crystal; case; method; remark; segregation energy for the energetically preferred site, interstitial solute in bulk TiSi2 as reference (negative = stable segregation) [eV]
interstitial oxygen at the commensurate interface between C54-phase TiSi2(001) and nitrogen-terminated TiN(111); 1.38 nm² per solute atom, 7:19 coincidence of surface unit cells, 4.2° in-plane rotation, strain in TiN of -3.1% and -3.6%, a-axis shortest and c-axis longest; DFT-PBEsol; "not checked against measurements; an idealized interface, with no sites tried inside the TiN"; -2.42